HSE06 (CP2K, on relaxed structures, arrangements: 2) gives tellurium migrating across the O–Si(IV)–O unit around site 105 (144° and 167° Si–O–Si bridges) in SiO2 glass with a single oxygen vacancy and an applied strain of +0.5% a formation energy relative to the atom in crystalline Si of 1.47 eV and an energy change in the hop of -0.639 eV.
r²SCAN (VASP, relaxed) predicts that wide sample 6 of the As-doped a-Ti0.50(Si,Ge)0.50/Si0.5Ge0.5 contact stack (dopant on Ge site 24 of the film, coordination shell of 7 Ti) has a segregation energy from the bulk of -1.39 eV, a shift of the electron barrier of -0.0171 eV and a volume added by the dopant of 0.586 Å³.
HSE06 hybrid DFT predicts that the antimony jump along the 142° Si(II)–O–Si(II) linkage (no. 14) in Si(001)/SiO2 interface model A at a strain of -5.0% has a formation energy relative to the atom in crystalline Si of 3.07 eV and a migration barrier of 0.3 eV.
r²SCAN (VASP, on a learned potential's structure) predicts that Pd hopping along Si⁴⁺-O-Si⁴⁺ in amorphous SiO2, model D (across 6: Si-O-Si 116°) has a formation energy relative to the atom in crystalline Si of 2.07 eV and a migration barrier of 0.471 eV.
PET-MAD (a learned potential, unrelaxed) gives Ga for Si in the film (site 9, with 3 Ti, 3 Ge and 1 Si as neighbours) at a contact of amorphous Ti0.50(Si,Ge)0.50 on Si0.5Ge0.5, sample 7 a segregation energy from the bulk of 0.00497 eV.
PET-MAD (a learned potential) gives O on Pd(111) under -2.7% strain a O adsorption energy at 1/4 ML of -2.07 eV, a O adsorption energy from 1/4 to 1/2 ML of -1.29 eV, a O adsorption energy from 1/2 to 1 ML of 0.22 eV and a upright O vibration at 1/4 ML of 487 cm⁻¹.
PET-OMATPES (a learned potential) predicts that a Σ11(113) grain boundary in Co with B in hole 1 has a segregation energy per defect of -1.84 eV, a boundary energy of -2.31 J/m² and an excess volume of 0.310 Å.
PET-MAD (a learned potential) predicts that a Σ3(111) twin boundary in W with F occupying interstitial position 1 has a segregation energy per defect of -2.79 eV, a boundary energy of -0.201 J/m² and an excess volume of 0.580 Å.
PET-MAD (a learned potential) gives gallium diffusing via Si⁰–Si³⁺–O at the SiO2/Si(111) interface (model A, entry 3, Si–Si bond length 2.34 Å, Si–O–Si bond angle 124°) an energy change in the hop of 1.27 eV and a migration barrier of 1.32 eV.
r2SCAN meta-GGA gives the P-for-Si substitution on the amorphous side of the Ti0.50(Si,Ge)0.50/Si0.5Ge0.5 junction (sample 6, site 9, local environment: 4 Ti, 1 Ge, 1 Si) a volume added by the dopant of -0.642 Å³, an energy left once the dopant is taken out of 0.00092 eV and a volume change left once the dopant is taken out, in size of 0.14 Å³.
PET-MAD (a learned potential, grain ang: 20, relaxed ang: 16) predicts that the vacancy-containing Σ19(116) copper grain boundary (spacious atomic site vacant) has a segregation energy per defect of -0.0823 eV, a boundary energy of 1.23 J/m² and an excess volume of 0.498 Å.
PET-MAD (a learned potential) predicts that a 2-fold supercell of the W Σ7(123) GB co-doped with O at interstitial position 1 and F at interstitial position 3 has a segregation energy per defect of -3.72 eV and an excess volume of 0.646 Å.